Task: estimate the r2SCAN meta-GGA result for an O atom (bonded to 1 In and 2 Ga; 2.88 Å from the defect) at an O vacancy holding one H (charge -1; as H on metal; the missing O was bonded to 2 In and 1 Ga; nearest metals Ga at 1.7 Å, In at 1.8 Å, In at 2.2 Å, Ga at 3.3 Å and Zn at 3.5 Å) in amorphous phase of InGaZnO$_4$ (3 K/ps quench) (remark: not checked against measurements; a learned potential made the glass; it may ionize in a larger cell; metals trap two of the electrons, and in HSE06 such forms are almost never as stable as charge +1; without the cell's charged background, about 0.2 eV higher per unit of positive charge; with the core hole its sign may differ).
Answer: initial-state O 1s binding-energy shift (relative to its element's mean in the defect-free film) -0.62 eV and initial-state O 1s binding-energy shift (relative to the same atom without the defect) -0.18 eV

Task: estimate the r2SCAN meta-GGA result for an O atom (bonded to 2 In, 1 Ga and 1 Zn; 3.90 Å from the defect) at an O vacancy holding two H (charge 0; as two H on metals; the missing O was bonded to 3 In; nearest metals In at 1.9 Å, In at 2.2 Å, In at 2.3 Å, Zn at 2.9 Å and Zn at 3.2 Å) in amorphous mixed oxide of indium, gallium and zinc in the atomic proportions 4:2:3 (remark: not checked against measurements; a learned potential made the glass; with the core hole its sign may differ).
Answer: initial-state O 1s binding-energy shift (relative to its element's mean in the defect-free film) 0.17 eV and initial-state O 1s binding-energy shift (relative to the same atom without the defect) -0.04 eV